{"compound": "ScOsO4", "space_group": "P2/c, No. 13", "method": "r2SCAN", "E_form [eV/atom]": -2.23}
{"compound": "K2CrTe2", "space_group": "C2/m, No. 12", "method": "r²SCAN+rVV10", "E_form [eV/atom]": -0.86}
{"compound": "RbNaPtTe2", "space_group": "Pmmn, No. 59", "method": "r²SCAN+rVV10", "E_form [eV/atom]": -0.84}
{"compound": "Fe13Mo3O24", "space_group": "P-3m1, No. 164", "method": "r²SCAN+U", "E_form [eV/atom]": -1.70}
{"compound": "NaMnFeH7", "space_group": "Imm2", "method": "PBE", "E_form [eV/atom]": 0.00}
{"compound": "Na2LiRu2P2", "space_group": "I4/mmm, No. 139", "method": "r2SCAN", "E_form [eV/atom]": -0.53}
{"compound": "Th3P4-type La3S4", "method": "PBE", "E_form [eV/atom]": -2.17, "experiment": "formation enthalpy = -401 kcal/mol (298 K)"}
{"compound": "TiSi5O12", "space_group": "I222, No. 23", "method": "r2SCAN", "E_form [eV/atom]": -3.03}